Simulation summary

| crystal | symmetry | method | remark | energy of formation [eV per atom] |
|---|---|---|---|---|
| Sr2TlInBrCl5 | P1 | MACE-MPA-0 (machine-learned potential) | - | -1.93 |
| MgNi2Si2 | I4/mmm, No. 139 | hybrid DFT (HSE06) | doubtful: it includes the strain energy of another functional's geometry | -0.40 |
| TaTiPd4Zn2 | Cmmm, No. 65 | DFT (r2SCAN) | - | -0.49 |
| In3BP3As | R3m, No. 160 | hybrid DFT (HSE06) | - | -0.01 |
| CaLaPTe | R3m, No. 160 | LAK | doubtful: it includes the strain energy of another functional's geometry | -1.73 |
| Ta4CuAl3 | P3m1 | DFT (r2SCAN) | - | 0.03 |
| Ga4PAsSb2 | Pmm2, No. 25 | hybrid DFT (HSE06) | - | -0.32 |
| Ba2AgCuTe2F2 | P-4m2, No. 115 | SevenNet-l3i5 (machine-learned potential) | - | -1.96 |